Crystal, Space group, Theory, Remark, Result
tetragonal SrCaCu2N2, P-4m2, r2SCAN, -, volume 16.2 Å³ per atom
Li12Ca4La, P-6m2, r2SCAN, -, net moment 0.00 μB per atom
antifluorite dipotassium monoxide, -, evGW0 from PBE, -, least direct gap by evGW0 4.35 eV
Ti2H3, Pn-3m, r2SCAN, -, volume 8.3 Å³ per atom
Tb8CoGa3, P63mc, r2SCAN, 4f moments left out; the magnetic order is undecided, largest atomic moment 0.66 μB; magnetisation 0.00 T; lead of parallel spins over the best other order -3 meV per magnetic atom
GdMg8Rh, P4/m, r2SCAN, -, net moment 0.84 μB per atom
rhombohedral IrCu3H6, R-3m, HSE06, -, theoretical least direct gap 3.19 eV
tetragonal Ca4P2O, I4/mmm, vdW-DF-cx, -, density 2.67 g/cm³; energy above competing phases -44 meV/atom
monoclinic Bi2Si2O7, P21/c, r2SCAN, -, density 6.36 g/cm³; energy above competing phases 42 meV/atom; cohesive energy 5.32 eV/atom
orthorhombic NaYFe2O6, Pmn21, r2SCAN+U, -, density 5.05 g/cm³; energy above competing phases 57 meV/atom; states at Fermi level 0.02 per eV per atom
rhombohedral NaGdTe2, R-3m, r2SCAN, -, volume 32.3 Å³ per atom
PdGeF8, Imm2, PBE, -, net moment 0.00 μB per atom
CsPbBiBr6, Pc, r2SCAN+rVV10, -, net moment 0.00 μB per atom
monoclinic Hf5Sn2S12, C2/m, PBE, -, energy of formation -1.33 eV per atom
monoclinic LiSbSiO4, P21, r2SCAN+U, -, density 3.85 g/cm³; energy above competing phases 54 meV/atom
Sr2LaSiCl3, P4/mmm, r2SCAN, -, net moment 0.00 μB per atom